| formula | symmetry | case | theory | remark | result |
|---|---|---|---|---|---|
| amorphous In-Ga-Zn oxide (In:Ga:Zn = 1:1:2) | - | O atom (bonded to 2 In and 1 Zn; to 3 In and 1 Zn without the defect; 2.65 Å from the defect) at two interstitial H from a split H2 (charge 0; as one H on metal and a hydroxyl; the metals nearest to either H are Zn at 1.6 Å, Zn at 2.5 Å, In at 2.6 Å, In at 2.6 Å and In at 2.8 Å) | HSE06 on r2SCAN geometries | such values missed their lab check; a learned potential made the glass | quadrupole coupling C_Q of ¹⁷O 4.39 MHz |
| Si-I | - | vanadium at an interstitial site paired with Au at a substitutional site, charge +2, spin 1, about C2v symmetry, nucleus: Si with 3 Si at 2.35 to 2.39 Å, 1 V at 2.45 Å and 1 Au at 2.48 Å, 2.45 Å from the atom with the most spin, mean of 2 alike | HSE06 | the isotropic part lacks core polarization | isotropic ²⁹Si hyperfine coupling a 46.4 MHz; axial ²⁹Si hyperfine coupling b (A∥ = a + 2b) 8.88 MHz |
| InGaZnO4 | P2/m | In vacancy paired with a Mg-on-Zn substitution, cation-ordered structure, In site coordinated by 6 O, average distance 2.19 Å, total magnetic moment 1 μB for q = 0 and 2 μB for q = -1, metastable configuration for q = 0 | HISS | the same atoms are lower as another defect; may be a broken-symmetry spin state; the pair isn't bound at some charges; such values missed their lab check | vertical emission energy if radiative (electron capture at charge 0) 2.20 eV; vertical photoionization energy (hole release from charge 0) 1.84 eV |
| amorphous In-Ga-Zn oxide (In:Ga:Zn = 1:2:1) | - | O atom (bonded to 2 In and 1 Ga; 2.97 Å from the defect) at an O vacancy (charge 0; the missing O was bonded to 1 In and 2 Ga; nearest metals Ga at 1.5 Å, Ga at 1.8 Å, In at 2.9 Å, In at 2.9 Å and Zn at 3.2 Å) | r2SCAN | not checked against measurements; a learned potential made the glass; with the core hole its sign may differ | initial-state O 1s binding-energy shift (relative to its element's mean in the defect-free film) -0.21 eV; initial-state O 1s binding-energy shift (relative to the same atom without the defect) 0.01 eV |
| wurtzite GaN | - | S-on-N substitution paired with a Li-on-Ga substitution, net spin moment: 2 μB for charge +1, 1 μB for charge 0 | HSE06 | such values missed their lab check | effective phonon energy (charge +1, along the +1/0 configuration coordinate) 33 meV; relaxation energy (charge 0, from the geometry of charge +1) 0.71 eV; Huang Rhys factor (charge 0, from the geometry of charge +1) 16; effective phonon energy (charge 0, along the +1/0 configuration coordinate) 39 meV; emission width at 0 K (electron capture at charge +1) 0.43 eV |
| bond cleavage in CH3CH(CH3)OH* yielding CH3CH(CH3)O* and H* on the (111) facet of Ir after preadsorption of 1.9 C5H4Et per nm² | - | lateral cell area: 1.61 nm² | RPBE//rev-vdW-DF2 | any barrier to entering the layer is left out | energy of the transition state relative to the gas-phase reactant 0.95 eV |
| scission of surface-bound Ru(PF3)5 into surface-bound Ru(PF3)4 and PF3 on Ru(0001) predosed with H to 7.5 atoms/nm² | - | lateral cell area: 1.59 nm² | optB88-vdW//rev-vdW-DF2 | the same calculation in rev-vdW-DF2 missed its lab check on clean surfaces' barriers; the barrier may be too high, as the path starts above the reactants' lowest state; no saddle was found on the path; the clean surface's value is doubtful | energy of the proposed path's top less that on the clean surface, both relative to the gas 0.61 eV |
| additional nickel atom in the amorphous InGaZnO4 matrix | - | most stable site in each amorphous cell, cell-averaged | r2SCAN | not checked against measurements; a learned potential made the glass | transition level above valence band (+3/+2) 0.32 eV |
| Co(iPr-amd)2/SiH2I2 thermal ALD of CoSi on Co/Si-terminated CoSi(100) | - | doses: 10 Pa for 2 s then 100 Pa for 10 s, with 5 s purges, iPr-amd: N,N'-diisopropylacetamidinate | a mean-field microkinetic model on optB88-vdW//rev-vdW-DF2 (worse than guessing on published processes) | this model missed its lab check; growth from the precursor alone may be false; the precursor already loosens a ligand as it lands; the model has no sink for the precursor's carbon, so any that stays limits growth; some by-products' volatility is assumed; no growth of CoSi, with solid Si3N4 favoured; that may be false, as this functional puts deposition too far uphill | net Co growth per cycle (200 °C) 0.0087 atoms/nm²; net Si growth per cycle (200 °C) 0.017 atoms/nm² |
| Au | Fm-3m | vacancy-assisted diffusion of substitutional Sn on Au sites, path: the lowest for long-range travel | PBEsol | a rival form or path lies close; this method missed its lab check | migration barrier at a hydrostatic volume change of -1.5% 0.741 eV; migration barrier at a hydrostatic volume change of +1.5% 0.650 eV; migration barrier at -2% biaxial strain in the (111) plane in the most favourable orientation 0.719 eV; migration barrier at +2% biaxial strain in the (111) plane in the most favourable orientation 0.647 eV; migration barrier at -1% strain under uniaxial stress along [100] in the most favourable orientation 0.674 eV; migration barrier at +1% strain under uniaxial stress along [100] in the most favourable orientation 0.645 eV |
| HfC | Fm-3m | vacancy-mediated Ni diffusion, occupying the Hf lattice site, associated with a missing Hf atom | optB86b-vdW on r2SCAN geometries | the same calculation in r2SCAN missed its lab check; a lower path may be missing | activation energy of diffusion at a fixed vacancy concentration 2.39 eV |
| BiSbTe3 | P2/m | interstitial N, an ordered alloy | r2SCAN+rVV10 | - | Bader charge of the N atom (defect charge -1) -1.46 e |
| α-AlF3(01-12) at its sixfold-coordinated site | - | reaction Al(hfac)2* + F* + Hhfac(g) → Al(hfac)3* + HF(g) at a top Al atom (originally bonded to 6 F), A = 1.92 nm² per surface cell | r2SCAN+rVV10 | not checked against measurements; a state may be metastable | reaction energy of the ligand's uptake 1.50 eV |
| tetragonal SrTiO3 | I4/mcm | Ag on Ti's site, net spin 1 μB at charge 0 and 2 μB at charge -1 | r2SCAN | one charge is never the lowest (negative U); depends on the cell's size; may include a distortion of the host itself | mass-weighted displacement ΔQ between the charge states (0/-1) 1.91 amu^½ Å; largest displacement of an atom between the charge states (0/-1) 0.12 Å |
| PF2 on a tetragonal MoSi2(110) surface terminated by both Mo and Si atoms | - | - | rev-vdW-DF2 | some starts fell apart, so it may be short-lived | shortest bond from adsorbate P to surface Si 2.25 Å; shortest bond from adsorbate P to surface Mo 2.37 Å; longest F-P bond length within the adsorbate 1.62 Å |
| amorphous In-Ga-Zn oxide (In:Ga:Zn = 1:3:6) | - | Zn atom (bonded to 4 O at 1.93 to 2.02 Å) (the higher in coupling of 2 such), defect-free, quenched sample 7 | r2SCAN with semicore states | such values missed their lab check; a learned potential made the glass | quadrupole coupling C_Q of ⁶⁷Zn 16.6 MHz |
| the aqueous equilibrium [Ga(H2O)6]³⁺ + C8H4O4²⁻ ⇌ [Ga(C8H4O4)(H2O)4]⁺ + 2 H2O | - | ligand, in any protonation state: phthalate | ωB97M-V/SMD//B3LYP-D4 with no outer waters | this method missed its lab check; the method's mean absolute error on like measurements is 9.3 log units | log10 of the binding constant at 25 °C 21.1; standard Gibbs energy of reaction at 25 °C -120.5 kJ/mol |
| cubic Dy2O3 | - | Ti at an interstitial site | r2SCAN | - | distance from the Ti atom to its nearest neighbour, O (charge +3) 2.00 Å; distance from the Ti atom to its nearest neighbour, O (charge +2) 2.17 Å; distance from the Ti atom to its nearest neighbour, O (charge +1) 2.25 Å; distance from the Ti atom to its nearest neighbour, O (charge 0) 2.26 Å |
| 4H-SiC | - | Ge-on-Si substitution paired with a Be-on-Si substitution, 4H polytype, charge -2, on the Si site with 4 C at 1.89 to 1.90 Å, atom: C with 2 Si at 1.83 Å, 1 Be at 1.87 Å and 1 Ge at 1.91 Å, 1.9 Å from the defect | r2SCAN ΔSCF | such values missed their lab check | core-level C 1s binding-energy shift (relative to the same site in the perfect crystal) -1.68 eV; core-level C 1s binding-energy shift (relative to the mean over C's sites in the perfect crystal) -1.65 eV; initial-state part of the C 1s shift (relative to the same site in the perfect crystal) -1.58 eV; final-state (screening) part of the C 1s shift (relative to the same site in the perfect crystal) -0.10 eV |
| bare α-quartz SiO2(0001), closed by siloxane bridges | - | band of the umbrella of CH3 bonded to N (mixed with the antisymmetric deformation of CH3 bonded to N; 2 modes per cell) at the reacting site after the step SiMe3(NMe2) → SiMe3* + NMe2*, 1.4 nm² cell | r2SCAN+rVV10 | not checked against measurements; the product may have lower forms | infrared intensity (per cell, field normal to the surface) 0.3 km/mol |
| β-ZrF4(100) | - | ligand transfer F* + SOCl2 → Cl* + SOFCl, which hands Cl to a top Zr atom (originally bonded to 6 F), 1.54 nm² cell | RPBE//r2SCAN+rVV10 | not checked against measurements | adsorption energy before reaction (negative if bound) 0.33 eV; reaction energy (from the separated reactants to the separated products) 0.40 eV; reaction energy (from the separated reactants to the adsorbed products, before desorption) 1.02 eV; desorption energy of the gaseous product -0.61 eV |
| Si–Ge bond cleavage in SiH2(OH)-GeH3 (SiGe cluster model) by OH⁻ and N(CH3)4⁺ in aqueous solution | - | microsolvated by 3 additional H2O, c(preassociated etchant) = 1 mol/L, associative path | ωB97M-V/SMD//B3LYP-D4 | this method missed its lab check; the change with temperature is unreliable; ωB97M-V's barriers for Ge and SiGe are far above those from measured etch rates | Gibbs energy barrier at 80 °C (largest rise from the reactants or any minimum reached first) 51.5 kJ/mol; log10 of the Eyring rate per bond in s⁻¹ (80 °C, 1 mol/L of preassociated etchant) 5.3 |
| In-Ga-Zn oxide (amorphous, 2:1:3 metal atomic ratio) | - | O atom (bonded to 1 Ga and 3 Zn; 3.18 Å from the defect) at an O vacancy (charge +2; the missing O was bonded to 3 In and 1 Zn; nearest metals In at 2.3 Å, In at 2.3 Å, In at 2.4 Å, Zn at 2.8 Å and Zn at 3.3 Å) | r2SCAN | not checked against measurements; a learned potential made the glass; without the cell's charged background, about 0.2 eV higher per unit of positive charge; with the core hole its sign may differ | initial-state O 1s binding-energy shift (relative to its element's mean in the defect-free film) 0.23 eV; initial-state O 1s binding-energy shift (relative to the same atom without the defect) -0.13 eV |
| zinc-blende ZnS(110), with one H2S for each top Zn, a third of them split into SH and H | - | band of the S-H stretch of weakly hydrogen-bonded SH bonded to three Zn (one mode per cell) at the reacting site after the step S-H* + HfCl4 → S-HfCl3* + HCl, 1.2 nm² cell | rev-vdW-DF2 | the product may have lower forms | harmonic wavenumber 2269 cm-1 |